SiF2CH3* → CH3* + SiF2* reaction on silicon-terminated MnP-type RhSi(011) (axes b < a < c) by rev-vdW-DF2 (remark: not checked against measurements) => energy of reaction with all species adsorbed separately -0.45 eV
Mo(N(CH3)2)2 adsorbed on Si-terminated tetragonal MoSi2(112) precovered with 14.5 Si per nm², slab cell with a surface area of 1.65 nm² by r2SCAN+rVV10//rev-vdW-DF2 (remark: the same calculation in rev-vdW-DF2 missed its lab check on clean surfaces; the surface itself rearranges; the search may have missed a lower arrangement of the layer; the clean surface's cell may differ in width) => weakening of adsorption relative to the clean surface (positive if weaker) 1.69 eV
corundum (aluminium oxide), Si_Al–V_Al center, charge -2, C3 symmetry, atom: the defect's Si, with 6 O as neighbours by r2SCAN => on-site force constant along the stiffest axis (all other atoms fixed) 28.8 eV/Å², intermediate principal value of the onsite force-constant tensor Φii (all other atoms clamped) 28.7 eV/Å², self-force constant along the softest principal axis with the rest of the lattice frozen 22.8 eV/Å²
MoPt2-type WPt2, r2SCAN-relaxed structure, a < b < c by LAK + Boltzmann transport with a constant mean free path (remark: not checked against measurements) => transverse orbital magnetoresistance Δρ/ρ at Bλ = 100 T nm (averaged over three axes) 0.60 %, transverse orbital magnetoresistance Δρ/ρ at Bλ = 1000 T nm (averaged over three axes) 25 %, relative resistivity change from orbital motion in a longitudinal magnetic field, averaged over three axes at Bℓ = 100 T nm 0.36 %, relative resistivity change from orbital motion in a longitudinal magnetic field, averaged over three axes at Bℓ = 1000 T nm 13 %
OH-terminated amorphous HfO2 (6.7 OH nm⁻²), surface O atom (bonded to 2 H and Hf; donating an H bond to F, donating an H bond to O; 1.2 Å below the adsorbate-free surface's top heavy atom) beside intact adsorbed BF3, adsorption density 0.84 nm⁻² by r2SCAN ΔSCF on r2SCAN+rVV10 geometries (remark: its lab check passed, but had no case like this; one small patch, and a learned potential made the glass; a bond of the surface opens) => O 1s core ionization energy (relative to the vacuum level of the surface with no adsorbate, calibrated using one experimental peak) 537.88 eV, XPS chemical shift of O 1s from the substrate component 3.53 eV, O 1s BE shift from the substrate line (initial-state part only) 1.80 eV, core-hole screening contribution to the O 1s BE shift relative to the substrate signal 1.73 eV
the gas-phase dissociation SiF3(NCO)⁺ → SiF2(NCO)⁺ + F by ωB97M-V//ωB97X-D3(BJ) (remark: not checked against measurements) => dissociation energy at 0 K 3.30 eV
α-quartz SiO2 (P3221), vanadium (V, which isn't a vacancy) on Si's site by r2SCAN => V–O nearest-neighbour bond length for charge 0 1.78 angstrom, displacement of V from the lattice site in charge state 0 0.08 angstrom, V–O nearest-neighbour bond length for charge -1 1.87 angstrom, displacement of V from the lattice site in charge state -1 0.12 angstrom
pristine TiN(100), reaction [C6H5N]H* + WF6 → [C6H5N]WF5* + HF at a full inhibitor layer of aniline (bound by aniline → C6H6N* + ½ H2; 4.5 per nm²), less one molecule per cell,, in-plane cell area 1.78 nm² by r2SCAN+rVV10 => net Bader charge of the reacting N atom at the TS -1.36 e, net Bader charge of the reacting H atom at the TS 0.68 e, net Bader charge of the reacting W atom at the TS 2.89 e, net Bader charge of the reacting F atom at the TS -0.74 e
unimolecular decomposition of InH2(OH2)(g) to InH(OH2)(g) and H(g) by PBE0-D3(BJ)//ωB97X-D3(BJ) (remark: not checked against measurements) => ΔE_diss(0 K) 1.48 eV
amorphous TiO2 surface with an OH density of 4.1 nm⁻², reaction MoCp2H2 → MoH(C5H5)2* + H* (MoCp2H2 = bis(cyclopentadienyl)dihydridomolybdenum), in-plane cell area 1.46 nm² by r2SCAN+rVV10 (remark: one patch of a glass that a learned potential made) => bond distance of the new Mo-O bond in the final state 2.19 angstrom, bond distance of the new H-Ti bond in the final state 1.72 angstrom
intermediate of the gas-phase ligand exchange Ni(tmeda)Cl2 + AlH(CH3)2 → NiH(tmeda)Cl + Al(CH3)2Cl, triplet, with both the old and the new bonds; tmeda: tetramethylethylenediamine by ωB97X-D3(BJ) => distance between the Ni and Cl atoms whose bond is broken in the reaction 2.53 angstrom, bond order (Mayer) of the Ni–Cl bond broken on going from reactants to products 0.35, distance between the Al and H atoms whose bond is broken in the reaction 1.71 angstrom, bond order (Mayer) of the Al–H bond broken on going from reactants to products 0.46, Ni-H bond distance (bond that forms during the reaction) 1.68 angstrom, Mayer bond index of the Ni-H bond that the reaction creates 0.47
gaseous AlClI⁻, anion of: chloroiodoaluminium by ωB97M-V//ωB97X-D3(BJ) => 2S+1 (ground state) 1